First-principles data

melt-quenched amorphous InGaZnO4 (quench rate 3 K/ps), O atom (bonded to 2 In and 1 Ga; 3.29 Å from the defect) at interstitial H (charge +1; as a hydroxyl; nearest metals Ga at 2.2 Å, Zn at 2.4 Å, Zn at 2.4 Å, Zn at 2.5 Å and In at 2.7 Å) by DFT-r2SCAN (remark: not checked against measurements; a learned potential made the glass; without the cell's charged background, about 0.2 eV higher per unit of positive charge; with the core hole its sign may differ) -> initial-state O 1s binding-energy shift (relative to its element's mean in the defect-free film) -0.06 eV, initial-state O 1s binding-energy shift (relative to the same atom without the defect) 0.16 eV
(10-10)-oriented wurtzite ZnO with 3.0 HCl/nm² adsorbed on a previously adsorbate-free surface, removal of one surface atom as H2O(g), cell area 1.34 nm² by HSE06//r2SCAN+rVV10 (remark: not checked against measurements; an upper bound) -> removal energy (at the easiest site found, with any ligands taken from the surface) 3.01 eV
amorphous oxide of In and Zn in the atomic ratio 2:1, O atom (neighbours In at 2.00 Å (which has 4 O), In at 2.12 Å (6 O), In at 2.16 Å (6 O); 2.0 Å from the defect) at an O vacancy (charge +2; the missing O was bonded to 3 In and 1 Zn; nearest metals In at 2.0 Å, Zn at 2.4 Å, In at 2.5 Å, In at 2.6 Å and Zn at 3.2 Å), smeared by 1 eV, energy axis anchored to the peak position measured for ZnO by r2SCAN with a full core hole (remark: such values missed their lab check; a learned potential made the glass) -> onset of the O K-edge absorption (where the cross-section reaches 0.25 Mb) 530.86 eV, centroid of the O K-edge absorption (over 528 to 548 eV) 538.23 eV, peak energy of the O K-edge absorption (1st of 3 peaks) 533.5 eV, peak energy of the O K-edge absorption (2nd of 3 peaks) 536.6 eV, peak energy of the O K-edge absorption (3rd of 3 peaks) 538.9 eV
Ia-3 phase of In2O3 with iodine incorporated at 2.08% of its oxygen sites (9.5×10²⁰ dopants per cm³), regularly spaced neutral dopants, constrained to the pristine r2SCAN cell, no SO coupling by HSE06 on r2SCAN geometries (remark: not checked against measurements) -> computed mean energy of the lowest I p level in the gap (above the valence band edge) 0.25 eV, computed bottom of the lowest I p level in the gap (above the valence band edge) 0.23 eV, computed top of the lowest I p level in the gap (above the valence band edge) 0.26 eV, filling of the lowest I p level in the gap 100 %, share on I of the lowest I p level in the gap 26 %
Cu_4 on TiN(111) terminated by a complete O layer in the sites of the next N layer, with one-third of the O atoms carrying H, lowest total energy among the structures sampled, no cluster-surface reaction by RPBE (remark: the same calculation in r2SCAN+rVV10 missed its lab check; the intact adatom is only metastable; an idealized termination) -> energy to detach one atom as an isolated adatom 0.97 eV
Bi3SbTe6 (#166), point defect Ar_i, alloy with an ordered atomic arrangement by DFT-HSE06 (remark: the guest may have taken a host atom's site) -> distance from the Ar atom to its nearest neighbour, Bi (charge +4) 3.27 Å
Ti3SiC2 (titanium silicon carbide) (#194), point defect In_Ti, most favorable crystallographically distinct site by DFT-r2SCAN -> Bader charge of In 0.88 e, magnetic moment of In 0 μB, relaxation volume 6.8 Å³, shortest In-C distance 2.36 Å, shortest In-Si distance 2.77 Å
Si (P63/mmc), hexagonal-diamond structure, in tension along [2-1-10], other stresses relaxed by DFT-r2SCAN -> volume change (at 15% tensile strain) 7.8 %, volume change (at 17.5% tensile strain) 8.7 %, volume change (at 20% tensile strain) 9.5 %, volume change (at 22.5% tensile strain) 9.4 %, volume change (at 25% tensile strain) 8.7 %, volume change (at 25.6% tensile strain) 8.4 %
monoclinic hafnia (#14), Si_Hf-C_O, O site in a shell of 3 Hf, mean radius 2.08 Å, charge states +3 and +2 with net moments of 1 μB and 0 μB respectively by DFT-HSE06 (remark: it has rearranged away from the named sites; such values missed their lab check) -> emission width at 0 K (electron capture at charge +3) 0.56 eV
hydroxylated hexagonal La2O3(0001) surface with 10.0 OH/nm², band of the bend of OH bonded to Hf and two La (the higher in wavenumber of 2 such; one mode per cell) at the reacting site after the step O-H* + O-HfCl3* → (O)2HfCl2* + HCl (earlier: HfCl4 binds at O-H and loses Cl as HCl), simulation cell of 1.2 nm² by r2SCAN+rVV10 (remark: one of several forms of this termination; the product may have lower forms) -> share of the named motion in the band 80 %
two parallel MoSi2N4 layers sliding from AbBcBbA BcCaCcB to AbBcBbA CaAbAaC registry, out-of-plane pressure of 8 GPa, stacking labeled bottom to top, anions in uppercase by rev-vdW-DF2 (remark: the same calculation in r2SCAN+rVV10 missed its lab check) -> width of a shear domain wall (Frenkel-Kontorova model) 4.02 nm
cubic yttria, H_i-Si_Y, charge +1, spin 1/2, on the Y site with 6 O at a mean 2.28 Å, about C1 symmetry, nucleus: H with 1 O at 1.00 Å and 2 Y at 2.64 to 2.71 Å, part of the defect, 2.1 Å from the atom with the most spin by DD-PBE0 on HSE06 geometries (remark: this charge is never the stable one) -> isotropic ¹H hyperfine coupling a -23.3 MHz, axial ¹H hyperfine coupling b (A∥ = a + 2b) 34.2 MHz, net spin on the atom (in its Voronoi cell) 0.246 electrons
amorphous oxide of Ga and Zn in the atomic ratio 2:1, Ga atom (neighbours O at 1.82, 1.84 and 1.88 Å; H at 1.58 Å; nearest metal Zn at 2.90 Å; 1.58 Å from the defect) at an O vacancy with one H 4.1 Å away (charge -1; as H on metal; the missing O was bonded to 2 Ga and 1 Zn; the metals nearest to the vacant site are Zn at 1.3 Å, Ga at 1.4 Å, Ga at 2.5 Å, Ga at 3.3 Å and Ga at 3.7 Å) by LAK ΔSCF on r2SCAN geometries (remark: not checked against measurements; a learned potential made the glass; metals trap two of the electrons; includes a lasting rearrangement of the glass; without the cell's charged background, about 0.2 eV higher per unit of positive charge) -> core-level Ga 2p binding-energy shift (relative to its element's mean in the defect-free film) -0.11 eV
amorphous Ni60Nb40 with one Nb atom replaced by Ti, mean of the per-site values by PBEsol on r2SCAN geometries (remark: not checked against measurements; a learned potential made the glass; only 2 sites gave a value; sites were chosen for an easy hop of the host's atom) -> binding energy to a neighbouring Nb vacancy (positive if they attract) 0.00 eV, barrier to hop into a neighbouring Nb vacancy 0.59 eV
wurtzite BeO (P63mc), vacancy of O, net spin 0 μB at charge +2 and 1 μB at charge +1 by DFT-r2SCAN (remark: such values missed their lab check) -> emission width at 0 K (electron capture at charge +2) 0.89 eV
bare W(110) surface, Cl atom (bonded to 3 W of the surface; one of 2 alike) of reacted WCl6 (split into Cl4W (on W) and 2 × Cl (on W)), surface concentration Γ = 0.88 nm⁻² by PBEsol ΔSCF on r2SCAN+rVV10 geometries (remark: its lab check passed, but had no case like this; other products may be lower) -> core-level Cl 2p3/2 binding energy (from the Fermi level, calibrated to one measured line) 199.62 eV
gaseous Mo(cod), name: (1,5-cyclooctadiene)molybdenum by binary-encounter-Bethe (BEB) theory on G0W0 levels//ωB97X-D3(BJ) (remark: not checked against measurements) -> total electron-impact ionization cross section at 50 eV 31.0 Å², total electron-impact ionization cross section at 70 eV 31.7 Å², total electron-impact ionization cross section at 100 eV 30.2 Å², total electron-impact ionization cross section at 200 eV 23.3 Å², total electron-impact ionization cross section at 500 eV 13.4 Å², total electron-impact ionization cross section at 1000 eV 8.05 Å²
α-cristobalite SiO2(101) surface with 4.9 single silanol groups per nm², C atom (in C8H12Ir; bonded to H, 2 C and Ir; one of 4 alike) of the adsorbed product of the step O-H* + Ir(EtCp)(cod) → O-Ir(cod)* + EtCpH (cod = 1,5-cyclooctadiene), surface concentration Γ = 0.61 nm⁻² by r2SCAN ΔSCF on r2SCAN+rVV10 geometries (remark: not checked against measurements; the product may have lower forms) -> core-level C 1s binding-energy shift (relative to C bonded to H, 2 C and Ir in gaseous Ir(EtCp)(cod), C-C 1.42 to 1.44 Å, C-Ir 2.28 Å) -0.02 eV, initial-state part of the C 1s shift (relative to C bonded to H, 2 C and Ir in gaseous Ir(EtCp)(cod), C-C 1.42 to 1.44 Å, C-Ir 2.28 Å) 0.30 eV, final-state (screening) part of the C 1s shift (relative to C bonded to H, 2 C and Ir in gaseous Ir(EtCp)(cod), C-C 1.42 to 1.44 Å, C-Ir 2.28 Å) -0.32 eV
O-adsorbed Ir(111) (θ = 15.7 O/nm², initially adsorbate-free surface), cell area 0.76 nm² by rev-vdW-DF2//r2SCAN+rVV10 (remark: a rebuilt layer, which a real surface needn't reach; r2SCAN+rVV10 missed its lab check on level shifts) -> work function 6.71 eV, change in work function from the unmodified surface 0.94 eV
rutile titanium dioxide, V_O-F_O, charge +3, atom: O with 3 Ti at 1.76 to 2.03 Å, 2.8 Å from the defect by DFT-r2SCAN -> Bader charge of O (ground state) -1.10 e, change in the Bader charge of O (from the perfect crystal) 0.07 e
the reaction Si2Cl6* → 2 SiCl3* on Ni/Si-terminated NiSi(111) precovered with 1.9 dmap per nm², 1.54 nm² cell, dmap: 1-dimethylamino-2-propoxide by harmonic transition-state theory on RPBE//rev-vdW-DF2 (remark: the layer has a lower arrangement that the search missed; only an estimate, as no saddle converged; may be too fast, as any rise to the separated fragments isn't counted) -> log10 of the reaction probability per collision from the gas (300 °C, if the layer doesn't block it) -28.1
theta-aluminum oxide, V_O-C_O, lowest-energy state along the hop path by DFT-HSE06 (remark: depends on the cell's size; not checked against measurements) -> lowest principal value of the elastic dipole (positive if it expands the crystal) (charge 0) -29.2 eV, middle principal value of the elastic dipole (positive if it expands the crystal) (charge 0) 8.6 eV, highest principal value of the elastic dipole (positive if it expands the crystal) (charge 0) 20.4 eV
β-Si3N4(0001) functionalized with NH2 at 6.0/nm² and NH at 6.0/nm², band of the bend of NH bonded to two Si (2 modes per cell) at the reacting site before the step Mo(CO)6 → Mo(CO)5* + CO, simulation cell of 1.5 nm² by DFT-PBEsol (remark: not checked against measurements; rough, from few k-points) -> infrared intensity (per cell, summed over both in-plane directions) 440 km/mol
a-In–Ga–Zn–O with cation ratio In:Ga:Zn = 2:1:2, O atom (neighbours Ga at 1.86 Å (which has 5 O), Zn at 2.01 Å (4 O), In at 2.08 Å (5 O)), pristine structure from quench run 5, 1 eV line broadening, absolute energy scale set by the measured peak of ZnO by r2SCAN with a full core hole (remark: not checked against measurements; a learned potential made the glass) -> peak cross-section of the O K-edge absorption (1st of 3 peaks) 1.01 Mb, peak cross-section of the O K-edge absorption (2nd of 3 peaks) 0.90 Mb, peak cross-section of the O K-edge absorption (3rd of 3 peaks) 0.50 Mb
diffusion of Cl along the Cu(111)–β-Si3N4(0001) coincidence boundary, 9:1 supercell match, relative rotation 0°, with the strain (-0.3% and -0.3%) applied to Si3N4 by RPBE (remark: the same calculation in r2SCAN missed its lab check; an idealized interface) -> migration barrier of the pair of substitutional Cl and a vacancy on Cu sites (along [-101]) 1.59 eV, migration barrier of the pair of substitutional Cl and a vacancy on Cu sites (along [1-21]) 1.59 eV
first transition state in the aqueous cleavage of the Ge-N bond of GeF3-NHGe(OH)3 (a cluster model of the oxidised surface of a nitride of Ge) by acid hydrolysis with H3O⁺, 3 further explicit waters, etchant at 1 mol/L, associative path; at this point: Ge-O forms by B3LYP-D4/C-PCM -> Ge-N distance (bond to the leaving group) 1.776 Å, magnitude of the imaginary frequency 50 cm-1, Ge-O distance (forming bond) 3.370 Å, angle between the forming bond and the bond to the leaving group 63 degrees
gas-phase protolysis Ru(CH2CHCH2)2(cod) + HI → Ru(CH2CHCH2)(cod)I + CH3CHCH2, cod: 1,5-cyclooctadiene by transition-state theory with Eckart tunneling on r2SCAN-D4//ωB97X-D3(BJ) (remark: the same calculation in ωB97M-V missed its lab check on rates) -> log10 of the rate constant in cm³ molecule⁻¹ s⁻¹ (100 °C, high-pressure limit) -17.6, log10 of the rate constant in cm³ molecule⁻¹ s⁻¹ (200 °C, high-pressure limit) -16.8, log10 of the rate constant in cm³ molecule⁻¹ s⁻¹ (300 °C, high-pressure limit) -16.3, log10 of the rate constant in cm³ molecule⁻¹ s⁻¹ (400 °C, high-pressure limit) -15.9
bare tetragonal SrTiO3(001), SrO-ended, ordered monolayer of the thiol C18H38S (R-SH → RS* + H*, R = octadecyl, H* on a surface anion), 3.3 × 10¹⁴ molecules/cm², 1 per cell by rev-vdW-DF2 (remark: not checked against measurements) -> reaction energy per molecule (from the uncoated surface and the gas, negative if favourable) -2.76 eV, reaction energy per area (from the uncoated surface and the gas, negative if favourable) -9.1 eV/nm²
orthorhombic (oIII, Pca2_1) Hf0.5Zr0.5O2 with 3.12% of its oxygen sites left vacant without charge compensation, -2% biaxially strained (001) film, disorder represented by a single Hf16Zr16O62 SQS, concerted polarization flip via Pbcm as the oxygens pass between cations from one side of their plane to the other by HSE06 on r2SCAN+rVV10 geometries -> computed band gap (at the transition state) 2.68 eV
gas-phase formation of IrCl(PF3)4 and H2 from IrH(PF3)4 and HCl by protonolysis by PBE0-D3(BJ)//ωB97X-D3(BJ) (remark: the same calculation in ωB97M-V missed its lab check on activation energies; a lower saddle may exist) -> activation enthalpy at 298 K (from separated reactants, singlet path) 183.2 kJ/mol
Janus monolayer Ge2STe of SnS type with Ge–S in the top sublayer and Ge–Te in the bottom sublayer, structure relaxed starting from a polar configuration by DFT-PBEsol (remark: not checked against measurements; the polarization's branch is taken from another method; another form is lower than the polar one) -> in-plane 2D polarization 355 pC/m, effective charge of a metal atom over its polar displacement 5.3 e
PtAl2 (platinum dialuminide) (#225), atomic site-swapping disorder, LRO parameter 0.74, ordered = 1, random = 0, no phonons, orientation-averaged by LDA + Kubo-Greenwood on PBEsol geometries (remark: not checked against measurements; spin-orbit coupling, which is left out, would probably raise it) -> residual resistivity 42.3 μΩ cm